Computed values

pristine Si(100) in the p(2×2) buckled-dimer reconstruction after an uptake of 0.8 HBr nm⁻², recoil ejection of H from the surface, H bonded to 1 surface Si atom and 0.63 Å lower than the highest atom, initial velocity along the outward normal, 1.18 nm² supercell, T = 0 K
functional: r²SCAN molecular dynamics
remark: this method missed its lab check on differences between elements' cohesive energies; from the kinematics of one elastic head-on hit from behind, so not a sputtering threshold
He ion energy required to give the threshold recoil in a head-on elastic collision: 5.59 eV
Ne ion energy required to give the threshold recoil in a head-on elastic collision: 19.8 eV
Ar ion energy required to give the threshold recoil in a head-on elastic collision: 37.4 eV
Kr ion energy required to give the threshold recoil in a head-on elastic collision: 76.4 eV
Xe ion energy required to give the threshold recoil in a head-on elastic collision: 119 eV
min. e-beam energy for threshold recoil: 1.65 keV